Simulation summary

MACE-MPA-0 (machine-learned potential) run on (001) face-centered cubic technetium surface, 7.7 Å thick layer finished: specific surface energy = 2.58 J m-2
DFT-PBE run on AuBiTe4 (P2/m), (100) surface, 11.7 Å film finished: WF = 4.89 eV
DFT (LDA) run on HfPt2SSe5 (Cm), ultrathin sheet, 1-layer-thick film (remark: doubtful) finished: electron affinity χ = 5.01 eV
DFT-PBEsol run on GeCrTe3, ultrathin sheet finished: formation enthalpy = -0.08 eV/atom